Relaxed structures from a DFT study of P on C's site next to interstitial C in SiC (P63mc)

They can include metastable forms and reference structures, such as a clean host or a free molecule. Learned potentials proposed many of the starting structures, and made any amorphous part.

A periodic cell (C80PSi80, charge +2, net moment 1 μB), relaxed in HSE06:
161
Lattice="-6.1558 10.6622 0 7.6948 -2.6655 -10.0772 -12.3116 -5.3311 0" pbc="T T T"
Si 1.538 -2.663 -10.073
Si 3.081 0.005 -10.075
Si -10.768 2.666 -10.073
Si -1.537 2.664 -10.074
Si 1.544 2.666 -10.076
C -3.079 -5.354 -8.215
C -6.158 -5.337 -8.189
C -7.703 -2.665 -8.191
C -4.644 -2.681 -8.214
C -1.514 -2.68 -8.213
C 1.546 -2.665 -8.187
C 4.619 -2.669 -8.193
C -9.236 0.001 -8.19
C -6.177 0.01 -8.216
C -3.078 0.029 -8.213
C 0.021 0.012 -8.213
C 3.081 0.001 -8.189
C -10.771 2.664 -8.188
C -7.696 2.665 -8.192
C -4.621 2.668 -8.19
C -1.536 2.671 -8.187
C 1.539 2.669 -8.19
C -6.155 5.326 -8.19
C -3.077 5.331 -8.19
C 0 5.333 -8.192
Si -3.079 -3.584 -7.66
Si -4.644 -0.874 -7.66
Si -1.513 -0.873 -7.659
Si -4.62 -6.226 -7.568
Si -6.177 -3.565 -7.578
Si 0.018 -3.564 -7.577
Si -7.703 -0.889 -7.569
Si 1.546 -0.888 -7.567
Si 4.615 -0.895 -7.564
Si -9.234 1.776 -7.562
Si -6.16 1.78 -7.57
Si -3.078 1.797 -7.577
Si 0.004 1.784 -7.567
Si 3.072 1.777 -7.562
Si -7.693 4.437 -7.57
Si -4.615 4.443 -7.564
Si -1.535 4.449 -7.561
Si 1.538 4.445 -7.563
Si -3.07 7.106 -7.562
Si 0.002 7.107 -7.561
P -3.08 -1.778 -6.03
C -7.703 -6.233 -5.669
C -9.25 -3.558 -5.667
C -6.215 -3.588 -5.672
C -3.079 -3.602 -5.689
C -10.774 -0.887 -5.668
C -7.698 -0.894 -5.667
C -4.66 -0.865 -5.69
C -1.497 -0.864 -5.689
C 1.54 -0.894 -5.667
C -12.306 1.78 -5.668
C -9.231 1.778 -5.666
C -6.152 1.779 -5.668
C -3.076 1.839 -5.671
C -0.007 1.781 -5.667
C -10.777 4.444 -5.667
C -7.69 4.445 -5.668
C -4.611 4.445 -5.669
C -1.532 4.456 -5.667
C -6.101 7.079 -5.672
C -3.065 7.103 -5.668
Si -6.176 -5.366 -5.035
Si -9.229 -5.332 -5.041
Si -7.735 -2.667 -5.035
Si -12.306 0.008 -5.042
Si -9.243 0.003 -5.041
Si -6.219 0.033 -5.012
Si 0.062 0.036 -5.012
Si -10.773 2.657 -5.041
Si -7.699 2.662 -5.039
Si -4.631 2.691 -5.034
Si -1.521 2.701 -5.035
Si 1.537 2.673 -5.041
Si -9.235 5.261 -5.012
Si -6.139 5.306 -5.034
Si -3.072 5.333 -5.04
Si -4.577 7.995 -5.035
Si -1.533 7.989 -5.042
Si -4.787 -2.763 -4.917
Si -1.372 -2.759 -4.916
Si -3.076 0.19 -4.916
C -9.233 -5.332 -3.156
C -10.775 -2.666 -3.155
C -7.7 -2.666 -3.151
C -12.311 0.002 -3.154
C -9.234 0 -3.153
C -13.851 2.664 -3.156
C -10.772 2.666 -3.153
C -7.692 2.667 -3.154
C -4.617 2.668 -3.151
C -1.537 2.67 -3.151
C -12.315 5.326 -3.152
C -6.153 5.33 -3.151
C -3.079 5.33 -3.155
C -4.612 7.996 -3.152
C -4.634 -2.675 -3.108
C -6.157 0 -3.142
C -3.077 0.017 -3.108
C 0.002 0 -3.143
C -9.234 5.33 -3.142
C -7.679 7.988 -3.108
Si -10.762 -4.439 -2.518
Si -7.699 -4.446 -2.518
Si -12.309 -1.772 -2.524
Si -9.24 -1.777 -2.524
Si -6.184 -1.771 -2.493
Si -3.078 -1.778 -2.523
Si -13.852 0.888 -2.527
Si -10.775 0.888 -2.525
Si -7.704 0.893 -2.518
Si -4.635 0.908 -2.492
Si -1.518 0.909 -2.493
Si -12.315 3.547 -2.524
Si -9.234 3.544 -2.518
Si -15.384 3.555 -2.523
Si -6.154 3.555 -2.518
Si -3.076 3.559 -2.516
Si -10.782 6.191 -2.493
Si -7.687 6.194 -2.493
Si -4.611 6.218 -2.517
Si -6.127 8.892 -2.493
C -10.771 -4.449 -0.632
C -12.312 -1.782 -0.634
C -9.234 -1.782 -0.634
C -6.16 -1.776 -0.615
C -13.856 0.89 -0.635
C -10.773 0.888 -0.628
C -7.691 0.892 -0.63
C -4.618 0.891 -0.615
C -1.535 0.889 -0.616
C -15.395 3.557 -0.635
C -12.317 3.555 -0.634
C -9.229 3.556 -0.63
C -6.148 3.558 -0.631
C -3.077 3.554 -0.625
C -13.851 6.219 -0.626
C -10.773 6.215 -0.615
C -7.694 6.217 -0.616
C -4.618 6.221 -0.626
C -9.234 8.884 -0.635
C -6.154 8.886 -0.616
Si -10.774 -2.676 -0.024
Si -7.699 -2.67 -0.002
Si -12.322 -0.005 -0.031
Si -9.227 -0.005 -0.029
Si -3.076 -0.001 0
Si -16.926 2.665 0
Si -13.862 2.669 -0.026
Si -10.774 2.674 -0.029
Si -7.683 2.672 -0.021
Si -1.539 2.667 -0.001
Si -15.39 5.329 -0.005
Si -12.317 5.329 -0.002
Si -3.08 5.332 -0.006
Si -10.773 7.996 0.001
Si -7.694 7.997 0.001

A periodic cell (C80PSi80, charge +1), relaxed in HSE06:
161
Lattice="-6.1558 10.6622 0 7.6948 -2.6655 -10.0772 -12.3116 -5.3311 0" pbc="T T T"
Si -6.156 -5.329 -10.072
Si -3.075 -5.315 -10.068
Si -9.221 -0.011 -10.075
Si 3.08 -0.006 -10.071
Si -7.68 2.658 -10.071
Si 1.547 2.661 -10.072
C 4.467 -2.659 -8.261
C -6.162 -5.31 -8.178
C -3.02 -5.26 -8.187
C -7.692 -2.68 -8.194
C -4.617 -2.666 -8.194
C 1.484 -2.656 -8.205
C -1.535 -2.632 -8.208
C -9.197 -0.052 -8.182
C -6.145 -0.005 -8.193
C -3.077 -0.014 -8.203
C 0.009 0.008 -8.198
C 3.093 -0.015 -8.18
C -1.542 2.616 -8.207
C -7.606 2.677 -8.188
C -4.582 2.659 -8.203
C 1.549 2.663 -8.184
C -0.039 5.219 -8.239
C -6.148 5.337 -8.189
C -3.085 5.32 -8.189
P -10.802 2.624 -7.946
Si -6.167 -3.537 -7.555
Si -3.047 -3.492 -7.558
Si -0.027 -3.544 -7.563
Si -7.667 -0.93 -7.556
Si -4.61 -0.895 -7.564
Si -1.526 -0.871 -7.566
Si 1.538 -0.886 -7.559
Si -3.069 1.749 -7.566
Si -6.087 1.773 -7.558
Si 0.011 1.771 -7.56
Si 3.084 1.763 -7.555
Si -4.62 4.431 -7.56
Si -1.584 4.353 -7.556
Si -0.492 6.845 -7.58
Si -3.191 7.102 -7.561
Si -4.569 -5.94 -7.451
Si 4.638 -0.918 -7.532
Si -8.955 1.647 -7.472
Si 1.547 4.433 -7.547
Si -7.67 4.458 -7.54
C -11.726 2.475 -6.372
C -12.712 1.528 -5.782
C -9.227 -3.559 -5.66
C -6.16 -3.55 -5.663
C -3.046 -3.477 -5.666
C -10.765 -0.876 -5.66
C -7.687 -0.896 -5.664
C -4.617 -0.894 -5.671
C -1.523 -0.861 -5.667
C 1.537 -0.886 -5.661
C -3.073 1.749 -5.671
C -6.098 1.772 -5.666
C 0.012 1.783 -5.662
C -4.621 4.429 -5.669
C -1.586 4.363 -5.665
C -6.188 7.117 -5.667
C -3.195 7.095 -5.667
C -7.686 -6.246 -5.644
C -9.067 1.769 -5.616
C -7.667 4.459 -5.649
C -10.654 4.655 -5.596
Si -10.507 2.856 -5.106
Si -9.232 -5.335 -5.033
Si -6.143 -5.318 -5.016
Si -10.762 -2.668 -5.037
Si -7.691 -2.667 -5.035
Si -4.618 -2.659 -5.043
Si -1.53 -2.623 -5.04
Si -9.211 -0.003 -5.016
Si -6.145 -0.004 -5.045
Si -3.081 -0.012 -5.048
Si 0.01 0.013 -5.039
Si -1.551 2.621 -5.037
Si -7.587 2.683 -5.009
Si -4.586 2.659 -5.04
Si -0.049 5.219 -5.029
Si -6.137 5.343 -5.039
Si -3.1 5.313 -5.044
Si -9.139 5.449 -5
Si -4.672 8.002 -5.035
Si -1.679 7.972 -5.033
C -4.62 -2.668 -3.156
C -12.321 -0.019 -3.152
C -6.159 -0.003 -3.16
C -3.087 -0.007 -3.159
C -13.869 2.653 -3.153
C -10.771 2.671 -3.237
C -4.607 2.667 -3.154
C -6.142 5.335 -3.15
C -3.079 5.324 -3.153
C -7.694 8.001 -3.151
C -9.236 -5.332 -3.139
C -10.77 -2.668 -3.143
C -7.695 -2.667 -3.148
C -9.229 -0.005 -3.146
C -0.002 0 -3.138
C -7.665 2.676 -3.136
C -1.539 2.656 -3.149
C -12.313 5.336 -3.141
C -9.206 5.353 -3.13
C -4.623 7.997 -3.146
Si -10.776 0.888 -2.56
Si -12.316 3.55 -2.557
Si -10.771 -4.442 -2.517
Si -7.695 -4.441 -2.514
Si -12.313 -1.79 -2.512
Si -9.23 -1.779 -2.515
Si -6.157 -1.778 -2.523
Si -3.084 -1.783 -2.531
Si -13.857 0.878 -2.522
Si -7.69 0.892 -2.524
Si -4.628 0.891 -2.536
Si -1.558 0.888 -2.538
Si -3.074 3.548 -2.518
Si -15.397 3.553 -2.513
Si -9.217 3.562 -2.538
Si -6.135 3.562 -2.508
Si -10.766 6.222 -2.52
Si -7.674 6.222 -2.513
Si -4.611 6.219 -2.518
Si -6.158 8.873 -2.532
C -10.78 0.889 -0.656
C -4.645 0.894 -0.651
C -12.309 3.545 -0.652
C -10.785 -4.449 -0.587
C -12.313 -1.785 -0.618
C -9.233 -1.778 -0.625
C -6.159 -1.778 -0.628
C -13.853 0.882 -0.628
C -7.701 0.892 -0.638
C -1.58 0.888 -0.639
C -9.238 3.542 -0.646
C -3.075 3.547 -0.622
C -15.39 3.552 -0.618
C -6.146 3.555 -0.617
C -13.851 6.22 -0.623
C -10.77 6.215 -0.629
C -7.689 6.197 -0.632
C -4.612 6.216 -0.623
C -6.165 8.849 -0.633
C -9.243 8.873 -0.637
Si -0.052 -0.031 -0.155
Si -7.694 -2.665 0
Si -12.312 0 -0.01
Si -9.238 0.009 -0.019
Si -6.175 0.001 -0.014
Si -3.134 -0.006 -0.049
Si -13.844 2.659 -0.009
Si -10.775 2.657 -0.018
Si -7.691 2.666 -0.011
Si -12.305 5.322 -0.016
Si -9.235 5.313 -0.017
Si -3.075 5.324 -0.003
Si -10.782 7.988 -0.006
Si -7.714 7.958 -0.036

A periodic cell (C80PSi80, charge +1), relaxed in HSE06:
161
Lattice="-6.1558 10.6622 0 7.6948 -2.6655 -10.0772 -12.3116 -5.3311 0" pbc="T T T"
Si 0.004 -5.328 -10.073
Si -9.216 0.001 -10.065
Si -6.151 0.02 -10.071
Si -7.655 2.675 -10.069
Si -3.042 -5.312 -10.025
Si -6.152 -5.045 -10.014
Si 4.423 -2.774 -9.996
Si -7.721 -2.584 -10.017
Si -4.58 -2.579 -10.026
Si 3.047 0.016 -10.028
Si -10.581 2.573 -9.994
C -6.154 -5.294 -8.158
C -3.062 -5.328 -8.154
C -1.539 -2.666 -8.189
C 1.536 -2.677 -8.189
C 4.598 -2.675 -8.15
C -4.614 -2.64 -8.156
C -9.229 0.014 -8.175
C -6.158 0.017 -8.183
C -3.079 -0.007 -8.215
C 0.007 -0.019 -8.22
C 3.07 0.003 -8.162
C -7.687 2.672 -8.177
C -4.628 2.676 -8.215
C -1.532 2.664 -8.201
C 1.559 2.68 -8.216
C -6.153 5.331 -8.182
C -3.081 5.327 -8.191
C 0.006 5.339 -8.194
C -7.695 -2.631 -8.144
C -10.752 2.665 -8.147
Si -0.004 -3.557 -7.552
Si -4.625 -0.873 -7.557
Si -1.538 -0.888 -7.579
Si 1.542 -0.904 -7.565
Si -3.105 1.765 -7.628
Si 0.039 1.759 -7.633
Si -4.616 4.439 -7.555
Si 1.544 4.447 -7.557
Si -1.535 4.453 -7.577
Si -4.608 -6.202 -7.544
Si -6.156 -3.518 -7.517
Si -3.075 -3.543 -7.542
Si -7.692 -0.864 -7.528
Si 4.612 -0.877 -7.547
Si -9.211 1.778 -7.519
Si -6.148 1.787 -7.548
Si 3.077 1.79 -7.542
Si -7.683 4.444 -7.535
Si -3.096 7.092 -7.528
Si 0.003 7.105 -7.546
C -3.128 1.735 -5.772
C 0.066 1.732 -5.778
C -7.692 -6.22 -5.66
C -3.078 -3.551 -5.653
C -10.771 -0.885 -5.661
C -4.645 -0.905 -5.68
C -1.537 -0.894 -5.681
C 1.566 -0.918 -5.687
C -12.309 1.779 -5.658
C -4.61 4.438 -5.658
C -1.529 4.431 -5.678
C -10.772 4.451 -5.658
C -6.153 7.104 -5.657
C -6.165 -3.55 -5.641
C -9.238 -3.546 -5.648
C -7.697 -0.875 -5.643
C -9.224 1.782 -5.639
C -6.145 1.785 -5.648
C -7.687 4.443 -5.647
C -3.072 7.089 -5.647
Si -1.527 2.588 -5.347
Si -3.115 -0.031 -5.108
Si 0.04 -0.032 -5.11
Si -6.158 -5.33 -5.033
Si -7.701 -2.656 -5.028
Si -4.626 -2.672 -5.035
Si -1.536 -2.669 -5.039
Si -12.303 0 -5.031
Si -9.235 0.005 -5.025
Si -6.157 0.006 -5.032
Si 3.08 0.002 -5.042
Si -13.849 2.665 -5.034
Si -10.768 2.676 -5.034
Si -7.683 2.669 -5.025
Si -4.592 2.665 -5.04
Si 1.525 2.671 -5.043
Si -9.229 5.334 -5.034
Si -6.148 5.328 -5.03
Si -3.073 5.314 -5.026
Si -4.608 7.983 -5.039
C -1.549 2.19 -3.632
C -9.239 -5.317 -3.152
C -4.645 -2.702 -3.15
C -3.167 -0.126 -3.218
C 0.078 -0.1 -3.22
C -10.754 2.706 -3.15
C -4.602 7.997 -3.154
C -7.703 -2.658 -3.145
C -10.806 -2.645 -3.132
C -9.232 0.009 -3.14
C -6.152 0.003 -3.145
C -12.267 0.098 -3.144
C -13.849 2.684 -3.146
C -7.683 2.668 -3.142
C -4.572 2.672 -3.127
C -12.321 5.329 -3.15
C -9.228 5.339 -3.15
C -6.146 5.331 -3.141
C -3.099 5.398 -3.139
C -7.691 7.986 -3.144
Si -1.552 0.613 -2.845
C -1.523 3.15 -2.658
Si -10.779 -4.436 -2.52
Si -7.698 -4.436 -2.523
Si -9.232 -1.771 -2.512
Si -6.161 -1.78 -2.518
Si -3.116 -1.847 -2.528
Si -13.846 0.92 -2.504
Si -7.691 0.888 -2.52
Si -4.612 0.881 -2.517
Si -10.74 0.951 -2.518
Si -15.386 3.569 -2.518
Si -12.31 3.564 -2.52
Si -9.218 3.573 -2.521
Si -6.148 3.551 -2.515
Si -10.784 6.2 -2.523
Si -7.69 6.213 -2.52
Si -4.622 6.255 -2.517
Si -6.127 8.841 -2.528
Si -12.176 -1.59 -2.378
Si -3.192 3.715 -2.364
P -1.544 0.933 -0.691
C -10.726 -4.425 -0.614
C -9.224 -1.769 -0.617
C -6.157 -1.778 -0.624
C -13.848 0.905 -0.602
C -10.751 0.928 -0.626
C -7.706 0.889 -0.631
C -4.663 0.898 -0.614
C -15.385 3.568 -0.621
C -12.31 3.56 -0.628
C -9.224 3.569 -0.631
C -6.159 3.561 -0.624
C -13.838 6.23 -0.632
C -10.775 6.205 -0.631
C -7.69 6.229 -0.629
C -4.621 6.252 -0.624
C -9.261 8.844 -0.626
C -6.134 8.865 -0.626
C -12.217 -1.668 -0.512
C -3.167 3.661 -0.502
Si -9.236 0.01 0
Si -6.193 -0.005 0.001
Si -10.761 2.687 -0.014
Si -7.697 2.663 -0.019
Si -12.314 5.333 -0.015
Si -9.227 5.338 -0.012
Si -6.147 5.346 -0.014
Si -10.797 7.964 0
Si -7.691 7.996 0

A periodic cell (C80PSi80, charge -1), relaxed in HSE06:
161
Lattice="-6.1558 10.6622 0 7.6948 -2.6655 -10.0772 -12.3116 -5.3311 0" pbc="T T T"
Si 0.027 -5.335 -10.069
Si 1.5 -2.673 -10.076
Si 3.044 0.004 -10.054
Si 4.595 2.674 -10.075
Si -3.099 5.285 -10.072
Si -2.988 -5.303 -10.007
Si 4.401 -2.8 -9.984
Si -4.541 -2.562 -10.011
Si -10.579 2.573 -10
C -6.141 -5.3 -8.253
C -7.697 -2.659 -8.187
C -1.539 -2.664 -8.188
C 1.527 -2.675 -8.185
C -9.227 0.004 -8.187
C -6.161 0.004 -8.195
C -3.082 0.003 -8.201
C -0.003 0 -8.189
C 3.065 -0.007 -8.178
C -10.747 2.661 -8.153
C -7.688 2.665 -8.183
C -4.629 2.665 -8.204
C -1.541 2.671 -8.189
C 1.544 2.672 -8.197
C -6.147 5.324 -8.177
C -3.083 5.322 -8.182
C 0.006 5.337 -8.194
C -3.041 -5.335 -8.142
C 4.582 -2.685 -8.143
C -4.609 -2.629 -8.146
Si -4.631 -6.185 -7.586
Si -6.152 -3.567 -7.578
Si -7.693 -0.893 -7.555
Si -1.544 -0.885 -7.566
Si 1.538 -0.896 -7.558
Si 4.645 -0.86 -7.596
Si -6.157 1.773 -7.553
Si -3.098 1.771 -7.586
Si 0.008 1.781 -7.568
Si 3.08 1.776 -7.561
Si -1.533 4.449 -7.555
Si 1.546 4.445 -7.56
Si 0 7.11 -7.556
Si -0.007 -3.559 -7.55
Si -3.077 -3.545 -7.546
Si -4.629 -0.875 -7.55
Si -9.215 1.772 -7.527
Si -7.68 4.435 -7.528
Si -4.616 4.43 -7.546
Si -3.103 7.094 -7.52
C -7.695 -6.222 -5.679
C -9.237 -3.554 -5.667
C -6.163 -3.558 -5.672
C -3.077 -3.548 -5.654
C -10.764 -0.882 -5.669
C -7.702 -0.89 -5.662
C -4.653 -0.902 -5.677
C -1.547 -0.889 -5.673
C 1.543 -0.9 -5.676
C -3.131 1.744 -5.728
C -12.309 1.788 -5.671
C -6.17 1.772 -5.661
C 0.008 1.785 -5.681
C -4.616 4.431 -5.654
C -10.771 4.453 -5.676
C -1.526 4.451 -5.666
C -6.16 7.104 -5.655
C -9.231 1.778 -5.646
C -7.687 4.438 -5.642
C -3.088 7.097 -5.647
Si -6.161 -5.334 -5.054
Si -3.125 -0.027 -5.089
Si 0.013 0.001 -5.078
Si -1.595 2.64 -5.128
Si -10.769 -2.652 -5.037
Si -7.692 -2.67 -5.047
Si -4.634 -2.677 -5.047
Si -1.541 -2.662 -5.035
Si -12.29 0.013 -5.037
Si -9.231 0.001 -5.029
Si -6.17 -0.003 -5.035
Si 3.08 -0.002 -5.05
Si -10.772 2.685 -5.045
Si -7.696 2.664 -5.021
Si -4.629 2.653 -5.019
Si -9.233 5.335 -5.041
Si -6.149 5.325 -5.024
Si -3.075 5.318 -5.028
Si -4.619 7.992 -5.035
Si -1.542 7.996 -5.041
C -1.923 2.432 -3.38
C -9.243 -5.327 -3.155
C -7.665 -2.672 -3.158
C -4.639 -2.709 -3.157
C -10.688 -2.636 -3.152
C -3.193 -0.131 -3.219
C 0.018 -0.005 -3.201
C -12.206 0.121 -3.174
C -10.755 2.726 -3.159
C -12.324 5.319 -3.16
C -3.077 5.332 -3.164
C -9.227 5.35 -3.151
C -4.616 7.998 -3.151
C -9.214 0.013 -3.141
C -6.175 -0.012 -3.148
C -13.853 2.65 -3.149
C -7.723 2.673 -3.139
C -4.705 2.661 -3.136
C -6.157 5.333 -3.139
C -7.691 8.001 -3.142
Si -1.647 0.757 -2.816
Si -10.781 -4.408 -2.521
Si -7.696 -4.446 -2.53
Si -9.167 -1.771 -2.516
Si -6.147 -1.789 -2.522
Si -3.119 -1.837 -2.532
Si -13.823 0.842 -2.515
Si -7.692 0.898 -2.515
Si -4.645 0.882 -2.531
Si -10.718 0.976 -2.525
Si -15.384 3.553 -2.527
Si -12.321 3.55 -2.528
Si -9.233 3.586 -2.518
Si -6.191 3.551 -2.51
Si -3.111 3.558 -2.515
Si -10.789 6.197 -2.526
Si -7.688 6.227 -2.518
Si -4.605 6.217 -2.525
Si -6.144 8.891 -2.528
Si -11.991 -1.545 -2.366
C -1.233 3.11 -2.28
P -1.573 0.857 -0.654
C -10.717 -4.419 -0.615
C -9.168 -1.768 -0.618
C -6.143 -1.785 -0.623
C -13.834 0.874 -0.613
C -7.704 0.899 -0.621
C -4.676 0.879 -0.62
C -10.725 0.964 -0.629
C -15.382 3.556 -0.628
C -12.315 3.551 -0.631
C -9.228 3.584 -0.624
C -6.185 3.558 -0.617
C -3.218 3.61 -0.609
C -13.832 6.222 -0.632
C -10.782 6.194 -0.628
C -7.689 6.231 -0.624
C -4.618 6.233 -0.631
C -9.269 8.82 -0.627
C -6.124 8.859 -0.627
C -12.041 -1.59 -0.477
Si -13.773 -2.35 -0.38
Si -9.229 0.013 -0.001
Si -16.908 2.648 -0.002
Si -13.848 2.657 -0.008
Si -10.756 2.703 -0.005
Si -7.706 2.676 0.001
Si -15.351 5.333 0
Si -12.316 5.319 -0.009
Si -9.226 5.344 0
Si -6.152 5.334 -0.006
Si -7.689 7.999 0
